| crystal | system | functional | remark | log10 of the uptake rate on Cu(111) over that on Si3N4 (250 °C) | log10 of the uptake rate on Cu(111) over that on Si3N4 (350 °C) |
|---|---|---|---|---|---|
| bare Cu(111) against amorphous Si3N4 having 4.3 NH2 and 4.3 NH sites per nm² | initial uptake of HfCl4 after the inhibitor pivalic acid (100 Pa; a layer with a one-molecule gap in each cell wherever it stays), partial pressure of the precursor: 10 Pa | transition-state theory on r²SCAN+rVV10 (no better than guessing on published processes) | this method missed its lab check on sticking probabilities; first steps on ideal surfaces, not a film's selectivity; one patch of a glass that a learned potential made; the slab has a lower form; this approach missed its lab check on selectivity; uptake on Cu(111) is rough; uptake on Si3N4 is rough | 10.4 | 9.6 |